Within r2SCAN on r2SCAN+rVV10 geometries, a surface Co atom (bonded to 9 Co, and to Si of the adsorbate; 0.1 Å below the adsorbate-free surface's top heavy atom) beside reacted Si(nPr)Cl3 (split into C3H7ClSi (on Co) and 2 × Cl (on Co)) on uncovered (0001) face of cobalt (θ = 1.19 nm⁻²) (remark: other products may be lower) is found to have an initial-state Bader charge of Co (no core hole) of -0.37 e, a final-state Bader charge of Co, including the core-hole charge of -0.38 e, a ground-state spin moment on the cobalt atom of 1.41 Bohr magnetons and a m_spin at the Co site (core hole present) of 0.28 Bohr magnetons.
Within r2SCAN on r2SCAN+rVV10 geometries, a surface Co atom (bonded to H and 7 Si, and to C of the adsorbate; 0.4 Å below the adsorbate-free surface's top heavy atom) beside intact adsorbed MgCp2 on clean CoSi2(111) with the surface stacking sequence Si/Co/Si (θ = 0.91 nm⁻²) (remark: partly dissociated, with a bond stretched by over 18%) is found to have an initial-state Bader charge of Co (no core hole) of -0.75 e and a final-state Bader charge of Co, including the core-hole charge of -0.51 e.